| crystal | symmetry | system | functional | remark | result |
|---|---|---|---|---|---|
| ordered Al0.4Ga0.6As | Cm, monoclinic | Ti at the Al position (site 2 of 2), 1 in 6 | DFT-LDA | - | total magnetization of the cell 1 μ_B; maximum local spin moment 0.953 μ_B |
| InGaMgO4 | R3m, rhombohedral | neutral Mg vacancy, 28-atom cell | r2SCAN meta-GGA | - | total magnetization of the cell 2 μ_B; maximum local spin moment 0.482 μ_B |
| zinc blende gallium monophosphide | F-43m, cubic | neutral Ga vacancy, 32-atom cell | GGA-PBE | doubtful: the moment doesn't fit the electron count, so bands are partly filled on this k-mesh | total magnetization of the cell 1.834 μ_B; maximum local spin moment 0.159 μ_B |
| Sn5SiGe6 | P3m1, trigonal | As at the Ge position (site 5 of 6), 5.56% As | GGA-PBEsol | doubtful | total magnetization of the cell 0.327 μ_B; maximum local spin moment 0.013 μ_B |
| KBe2BO3F2 | R32, rhombohedral | S at the F position, 1 in 8 | GGA-PBEsol | - | total magnetization of the cell 1 μ_B; maximum local spin moment 0.410 μ_B |
| WTe2 | - | Sb substituting for Te in a sheet, under +1% of biaxial strain in its plane, 12.5% Sb | DFT-LDA | doubtful | total magnetization of the cell 0.000 μ_B; maximum local spin moment 0.000 μ_B |
| ordered Sn0.25Ge0.5Si0.25O2 | Imm2, orthorhombic | B at the Ge position (site 2 of 2), 16.7% B | GGA-PBEsol | doubtful | total magnetization of the cell 0.926 μ_B |
| CuCrO2 | C2/m | neutral Cr-on-Cu antisite, 32-atom cell | GGA-PBEsol | - | total magnetization of the cell 5 μ_B |
| Cs2CuF6 | Fm-3m, cubic | neutral Cs vacancy, 36-atom cell | DFT-LDA | - | total magnetization of the cell 3 μ_B; maximum local spin moment 0.312 μ_B |
| demicheleite-(Br) (bismuth thiobromide) | - | neutral S-on-Br antisite, 24-atom cell | RPBE+D3(BJ) | - | total magnetization of the cell 1 μ_B; maximum local spin moment 0.786 μ_B |
| Cd2Sn2GeO8 | P-1, triclinic | Cr at the Sn position, 1 in 4 | SCAN | doubtful: the run may have ended in a false, metastable or unconverged electronic or spin state | total magnetization of the cell 0.000 μ_B; maximum local spin moment 0.102 μ_B |
| MoSSe | - | Bi at the Mo position (next to 4 S and 2 Se) in a sheet, 12.5% Bi | GGA-PBEsol | doubtful: the moment doesn't fit the electron count, so bands are partly filled on this k-mesh | total magnetization of the cell 0.549 μ_B; maximum local spin moment 0.073 μ_B |
| Mg2SSe | R3m | In substituting for Mg (next to 3 S and 1 Se), 1 in 14 | r2SCAN meta-GGA | - | total magnetization of the cell 0.998 μ_B; maximum local spin moment 0.271 μ_B |
| SiO2 | P1 | B substituting for Si (site 1 of 4), 1 in 8 | GGA-PBE | - | total magnetization of the cell 1 μ_B; maximum local spin moment 0.257 μ_B |
| ZnPtF6 | R-3, rhombohedral | Mn at the Zn position, 1 in 4 | PBE+U | doubtful | total magnetization of the cell 5 μ_B; maximum local spin moment 4.454 μ_B |
| MoSeTe | P-6m2, hexagonal | Br at the Se position, 1 in 8 | rVV10 | doubtful: the moment doesn't fit the electron count, so bands are partly filled on this k-mesh | total magnetization of the cell 0.556 μ_B; maximum local spin moment 0.180 μ_B |
| GeSi2O6 | C2, monoclinic | Ga at the Si position, 1 in 8 | DFT-LDA | - | total magnetization of the cell 1 μ_B; maximum local spin moment 0.151 μ_B |
| ordered Sn0.2Si0.8C | P3m1, trigonal | neutral Si vacancy (site 4 of 4), 30-atom cell | DFT-LDA | doubtful | total magnetization of the cell 0.236 μ_B; maximum local spin moment 0.068 μ_B |
| AgFeC2O6 | R-3 | neutral O vacancy, 30-atom cell | r2SCAN meta-GGA | not the ground state | total magnetization of the cell 13 μ_B; maximum local spin moment 3.581 μ_B |
| ordered W0.5Mo0.5O3 | P4/nmm, tetragonal | neutral O vacancy (next to 1 Mo), 32-atom cell | GGA-PBEsol | doubtful | total magnetization of the cell 0.218 μ_B; maximum local spin moment 0.017 μ_B |
| strontium titanium trioxide (SrTiO3) | R3m, rhombohedral | neutral Sr vacancy, 35-atom cell | DFT-LDA | doubtful: the moment doesn't fit the electron count, so bands are partly filled on this k-mesh | total magnetization of the cell 1.067 μ_B; maximum local spin moment 0.053 μ_B |
| CdZn3S2Se2 | P3m1 | In substituting for Zn (site 1 of 3), 16.7% In | GGA-PBEsol | doubtful | total magnetization of the cell 0.461 μ_B; maximum local spin moment 0.099 μ_B |
| ordered MgGe0.5Si0.5O3 | R3, rhombohedral | neutral Mg-on-Ge antisite, 40-atom cell | revPBE | doubtful: a missing or small moment may come from starting with too little spin, or none | total magnetization of the cell 0.000 μ_B; maximum local spin moment 0.000 μ_B |
| K6ZnS4 | P6_3mc, hexagonal | As at the S position (7-fold site), 6.25% As | PW91 | - | total magnetization of the cell 1 μ_B; maximum local spin moment 0.652 μ_B |
| β-Si3N4 | P63/m | Ge substituting for N (site 1 of 2), 1 in 16 | GGA-PBEsol | doubtful | total magnetization of the cell 0.500 μ_B; maximum local spin moment 0.085 μ_B |
| ditantalum pentoxide (Ta2O5) | Cmmm, orthorhombic | N at the O position (site 3 of 3), 5% N | vdW-DF-cx | - | total magnetization of the cell 1 μ_B; maximum local spin moment 0.578 μ_B |
| ScCl3 | R-3 | Se substituting for Cl, under +1.5% of biaxial strain in the (0001) plane, 1 in 24 | GGA-PBEsol | - | total magnetization of the cell 1 μ_B; maximum local spin moment 0.794 μ_B |
| carborundum (SiC) | P3m1, trigonal | N at the C position (site 4 of 5), 1 in 20 | GGA-PBE | doubtful | total magnetization of the cell 0.110 μ_B; maximum local spin moment 0.004 μ_B |
| CaMgFeH6 | F-43m, cubic | Al at the Fe position, 1 in 4 | mBJ | doubtful | total magnetization of the cell 1 μ_B |
| FeSi-type osmium monosilicide | - | neutral Si vacancy, 32-atom cell | GGA-PBE | doubtful | total magnetization of the cell 0.443 μ_B; maximum local spin moment 0.123 μ_B |
| Ti2NbVO8 | P1, triclinic | neutral H interstitial defect, 36-atom cell | r2SCAN meta-GGA | doubtful | total magnetization of the cell 7 μ_B |
| ZnSiO3 | R32 | neutral Si vacancy, 40-atom cell | GGA-PBEsol | doubtful: the moment doesn't fit the electron count, so bands are partly filled on this k-mesh | total magnetization of the cell 1.848 μ_B; maximum local spin moment 0.218 μ_B |